At the GGA-PBEsol level, SbBN2 (space group R3m) shows a near-Fermi-level density of states (DOS, window half-width ≈ 0.2 eV) of 0.228 states/eV per atom and a Fermi-surface average of v_F of 4.993 10⁵ m/s.

According to GGA-PBEsol, NaGaSeTe (space group R3m) (on the lattice of InGaSeTe) has a near-Fermi-level density of states (DOS, window half-width ≈ 0.2 eV) of 0.714 states/eV per atom and a Fermi-surface average of v_F of 2.448 10⁵ m/s.

At the r²SCAN level, MnMo3P4 (space group P-6m2) shows a near-Fermi-level density of states (DOS, window half-width ≈ 0.2 eV) of 0.431 states/eV per atom, a spin polarisation in the vicinity of the Fermi level of -20.21 % and a largest local spin magnetic moment μ_spin of 1.769 μ_B.

According to GGA-PBEsol, HfWN2 (space group P-6m2) (sheared by +3.38% between the [0001] and [11-20] axes) has a near-Fermi-level density of states (DOS, window half-width ≈ 0.2 eV) of 0.335 states/eV per atom, a Fermi-surface average of v_F of 2.748 10⁵ m/s, an E(ε) − E(0) of 6.382 meV atom⁻¹ and a shear stress of 5.631 GPa.

At the GGA-PBEsol level, Sn3Bi2 (space group Pn-3m) (remark: doubtful: the k-mesh, or the interpolation on it, may be too coarse) shows a near-Fermi-level density of states (DOS, window half-width ≈ 0.2 eV) of 0.302 states/eV per atom.

At the GGA-PBEsol level, CaY (space group Pm-3m) (-1% strain applied along the [110] axis) shows a near-Fermi-level density of states (DOS, window half-width ≈ 0.2 eV) of 1.691 states/eV per atom and a Fermi-surface average of v_F of 2.314 10⁵ m/s.

According to GGA-PBEsol, PtNiCu2Al4 (space group Pmmm) (under biaxial strain of +2% in the (001) plane) has a near-Fermi-level density of states (DOS, window half-width ≈ 0.2 eV) of 0.243 states/eV per atom, an E(ε) − E(0) of 3.819 meV atom⁻¹ and a mean in-plane stress σ_∥ (positive = tensile) of 2.508 GPa.

According to AM05, FeB-type TiSi (space group Pnma) (+0.75% uniaxial strain along [001]) has a near-Fermi-level density of states (DOS, window half-width ≈ 0.2 eV) of 0.304 states/eV per atom, an E(ε) − E(0) of 0.787 meV atom⁻¹ and a uniaxial stress (+ tensile, − compressive) of 2.171 GPa.

At the GGA-PBEsol level, Ga2SbBN4 (space group P-6m2) (on the lattice of Ga2AlBN4) shows a near-Fermi-level density of states (DOS, window half-width ≈ 0.2 eV) of 0.199 states/eV per atom.

At the PBE+D3(BJ) level, ScTaSe2Te2 (space group P-6m2) (on the lattice of ScVSe2Te2) shows a near-Fermi-level density of states (DOS, window half-width ≈ 0.2 eV) of 0.849 states/eV per atom.

According to GGA-PBE, PdAu6CoIn2 (space group P3m1) (remark: not the ground state; doubtful) has a near-Fermi-level density of states (DOS, window half-width ≈ 0.2 eV) of 0.702 states/eV per atom.

According to GGA-PBEsol, L13 Pt3Cu (constrained to the Pt3Pd lattice) has a near-Fermi-level density of states (DOS, window half-width ≈ 0.2 eV) of 0.888 states/eV per atom.

At the r²SCAN level, L12 AuCu3 (space group Pm-3m) (under 12 GPa pressure) shows a near-Fermi-level density of states (DOS, window half-width ≈ 0.2 eV) of 0.231 states/eV per atom.

At the DFT-LDA level, MnFe5 (space group P-3m1) shows a near-Fermi-level density of states (DOS, window half-width ≈ 0.2 eV) of 1.254 states/eV per atom, a spin polarisation in the vicinity of the Fermi level of 47.00 % and a largest local spin magnetic moment μ_spin of 2.032 μ_B.

At the PBE+D3(BJ) level, Se (elemental selenium) (space group C2/m) (remark: doubtful) shows a near-Fermi-level density of states (DOS, window half-width ≈ 0.2 eV) of 0.171 states/eV per atom.

According to r²SCAN, WSiO4 (space group F-43m) has a near-Fermi-level density of states (DOS, window half-width ≈ 0.2 eV) of 0.905 states/eV per atom.

At the GGA-PBEsol level, cubic trivanadium silicide (constrained to the V3Ge lattice) (remark: doubtful: the average over energy may be far from the value at the Fermi level itself, and can even change the other way) shows a near-Fermi-level density of states (DOS, window half-width ≈ 0.2 eV) of 1.552 states/eV per atom.

According to GGA-PBE, Fe3Ni5Zn2 (space group P4/mmm) has a near-Fermi-level density of states (DOS, window half-width ≈ 0.2 eV) of 0.592 states/eV per atom, a spin polarisation in the vicinity of the Fermi level of -36.90 % and a largest local spin magnetic moment μ_spin of 2.681 μ_B.

At the rev-vdW-DF2 level, PbSiCSn (space group R3m) shows a near-Fermi-level density of states (DOS, window half-width ≈ 0.2 eV) of 0.377 states/eV per atom and a Fermi-surface average of v_F of 8.037 10⁵ m/s.

According to GGA-PBEsol, a sheet of Ga2SeTe2 has a near-Fermi-level density of states (DOS, window half-width ≈ 0.2 eV) of 0.368 states/eV per atom.

At the DFT-LDA level, Pt3NiGeSi3 (space group Pm) (+2% uniaxial strain along [001]) shows a near-Fermi-level density of states (DOS, window half-width ≈ 0.2 eV) of 0.306 states/eV per atom.

At the DFT-LDA level, LiAu2 (space group P-3m1) (+2.4% biaxial strain in the (0001) plane) shows a near-Fermi-level density of states (DOS, window half-width ≈ 0.2 eV) of 0.254 states/eV per atom and a Fermi-surface average of v_F of 11.64 10⁵ m/s.

At the r²SCAN level, rock-salt ZrC (space group Fm-3m) shows a near-Fermi-level density of states (DOS, window half-width ≈ 0.2 eV) of 0.131 states/eV per atom.

According to r²SCAN, CrCS (space group Pmn2_1) (-1.5% strain applied along the [001] axis) has a near-Fermi-level density of states (DOS, window half-width ≈ 0.2 eV) of 0.586 states/eV per atom.

According to revTPSS, RuNbN2 (space group P4/mmm) has a near-Fermi-level density of states (DOS, window half-width ≈ 0.2 eV) of 0.462 states/eV per atom and a Fermi-surface average of v_F of 4.382 10⁵ m/s.

According to r²SCAN, TiPtNi2Si4 (space group Pm) (-0.8% biaxial strain in the (001) plane) has a near-Fermi-level density of states (DOS, window half-width ≈ 0.2 eV) of 0.295 states/eV per atom.

According to optB88-vdW, Co3NiGeSi3 (space group Pm) has a near-Fermi-level density of states (DOS, window half-width ≈ 0.2 eV) of 0.426 states/eV per atom.

According to PBEsol+SOC, an atomically thin sheet of ZrTaS2Te2 has a near-Fermi-level density of states (DOS, window half-width ≈ 0.2 eV) of 0.572 states/eV per atom.

According to DFT-LDA, PtSn4 (space group Ccce) (-2.4% biaxial strain in the (001) plane) has a near-Fermi-level density of states (DOS, window half-width ≈ 0.2 eV) of 0.291 states/eV per atom, an E(ε) − E(0) of 13.66 meV atom⁻¹ and a mean in-plane stress σ_∥ (positive = tensile) of -3.920 GPa.

At the GGA-PBEsol level, HgGaSn2O6 (space group R3) shows a near-Fermi-level density of states (DOS, window half-width ≈ 0.2 eV) of 0.115 states/eV per atom.

At the r²SCAN level, NbCrCN (space group P3m1) shows a near-Fermi-level density of states (DOS, window half-width ≈ 0.2 eV) of 0.190 states/eV per atom and a Fermi-surface average of v_F of 2.691 10⁵ m/s.

At the GGA-PBEsol level, Sc3V3Tl2C2 (space group P-4m2) (under biaxial strain of +1% in the (110) plane) shows a near-Fermi-level density of states (DOS, window half-width ≈ 0.2 eV) of 0.590 states/eV per atom, a spin polarisation in the vicinity of the Fermi level of -3.55 % and a largest local spin magnetic moment μ_spin of 0.972 μ_B.